First-principles data

[r2SCAN+rVV10] ordered GeS₀.₅Se₀.₅ (Amm2, #38) (remark: doubtful): hole effective mass (harmonic mean over directions) = 0.141 m_0
[PBE] Ge₂N₄Si (R3m, #160), +1.5% (0001) biaxial strain: hole effective mass (harmonic mean over directions) = 0.707 m_0, average of the two in-plane principal stresses (tension taken as positive) = 8.736 GPa
[PBEsol] SiO2 (C2/c), +1.6% biaxial strain in the (010) plane, other dimensions held (remark: doubtful): hole effective mass (harmonic mean over directions) = 2.424 m_0
[GLLB-SC] wurtzite AlN (P63mc), +2% uniaxial strain along [0001]: hole effective mass (harmonic mean over directions) = 0.803 m_0